Simulation summary

formula; space group; system; experiment; functional; result
B2NP; R3m; P_{B}× (next to 3 N and 1 P), 28-atom supercell; -; HSE03; "calculated largest energy gap near the Fermi level 0.854 eV; calculated energy gap between occupied and unoccupied states 0.854 eV"
Ge2SiN4; I-42d; vanadium-for-Si substitution, 1/4 substitution; -; PBE; "net spin magnetization integrated over the cell 0.999 μB; largest single-site spin moment (m_max) 0.898 μB"
CoCu5; P-3m1; Pd_{Cu} (site 1 of 3), 5% Pd doping; -; rev-vdW-DF2; "electronic DOS in a window of about ±0.4 eV centered on the Fermi energy 0.572 states/eV per atom; spin polarisation near the Fermi level -41.94 %; net spin magnetization integrated over the cell 6.385 μB; largest single-site spin moment (m_max) 1.570 μB"
magnesium metagermanate; C2/m; -; MgGeO3 (ilmenite structure, R-3): longitudinal speed of sound = 7.97 km/s (polycrystal), transverse speed of sound = 4.21 km/s (polycrystal); rigid-ion Morse (force field); "G_Hill 66.72 GPa; VRH-averaged elastic modulus E 169.6 GPa; ν_VRH 0.271; polycrystalline longitudinal elastic wave velocity vl 6.995 km/s; transverse sound velocity vt of the polycrystalline aggregate 3.919 km/s; elastic-constant Debye temperature TD 582.5 K"
tungsten trioxide; Pm-3m; V_{O}×, O-rich limit, 32-atom supercell; -; PBE; E_form 3.33 eV
ordered ZnSe0.5Te0.5; P3m1; -; -; PET-OMAD-S (machine-learned potential); elastic stiffness constant C44 20.45 GPa
InS; P63/mmc; sheet, 4 layers; -; RPBE+D3(BJ); ionization potential (IP) 5.98 eV
Cd3ZnSe2Te2; Cm; (010) surface, 4.4 Å film; -; PBE; calculated minimum direct energy gap 1.987 eV
Al2SeS; P-6m2; neutral Al-on-Se antisite, 32-atom cell; -; PBE+D3(BJ); "average outward relaxation of the first-neighbor shell around the defect 0.337 Å; displacement d_max of the most displaced host atom 0.409 Å"
ordered Ta0.5Nb0.5C; P-6m2; -; -; PBEsol; lowest optical phonon frequency at Γ (imaginary shown as negative) 120.1 cm⁻¹
(0001)-oriented α-alumina surface; -; 8.7 Å slab; Al2O3 (phase not stated): electron affinity = 1.92 eV; r2SCAN; electron affinity 1.40 eV
CoNiAl2; P4/mmm; Au substituting for Ni, 25% Au; -; PBEsol; "electronic DOS in a window of about ±0.4 eV centered on the Fermi energy 0.494 states/eV per atom; spin polarisation near the Fermi level 1.00 %; net spin magnetization integrated over the cell 2.303 μB; largest single-site spin moment (m_max) 0.587 μB"
ordered In0.25Ga0.25Al0.5N; Pm; -; -; HSE06@PBE; calculated bandgap energy 2.90 eV
ordered In0.6Ga0.4As; I-4m2; Te_{As} (next to 4 In), 10% Te doping; -; PBE; calculated energy gap between occupied and unoccupied states 0.000 eV
ZrAs2; Pnma; Bi substituting for As (7-fold site), 1 in 16; -; PBE; "cell length a 6.916 Å; cell length b 3.755 Å; lattice constant c 9.167 Å; mean dopant–neighbour distance over the 7 closest atoms 2.996 Å; ΔV_atom/V_atom 2.369 %"
La5YO9; Cm; neutral Li interstitial, 30-atom cell; -; PBEsol; "net spin magnetization integrated over the cell 1 μB; largest single-site spin moment (m_max) 0.035 μB"